According to transition-state theory on r2SCAN+rVV10 (no better than guessing on published processes), the initial uptake of MoCl5 after the inhibitor 1,2,4-triazole (100 Pa; a full layer wherever it stays) on bare W(110) versus amorphous Si3N4 with 4.3 NH2 and 4.3 NH per nm² (precursor at 10 Pa) (remark: this method missed its lab check on sticking probabilities; first steps on ideal surfaces, not a film's selectivity; one patch of a glass that a learned potential made; the slab has a lower form; this approach missed its lab check on selectivity; uptake on Si3N4 may be too high; uptake on W(110) may be too high) has a log10 of the W(110)/Si₃N₄ uptake rate ratio at 250 °C of 0.0, a log10 of the W(110)/Si₃N₄ uptake rate ratio at 400 °C of 0.1 and a log10 of the W(110)/Si₃N₄ uptake rate ratio at 550 °C of 0.5.